| crystal | symmetry | functional | result |
|---|---|---|---|
| MgAg5Zn | P4/mmm, No. 123 | hybrid DFT (HSE06) | density of states within about 0.4 eV of the Fermi energy 0.270 states/eV per atom |
| K4BeP2 | R-3m, No. 166 | r²SCAN50 | calculated widest band gap in the vicinity of the Fermi level 3.882 eV; calculated E_LUMO − E_HOMO 3.882 eV |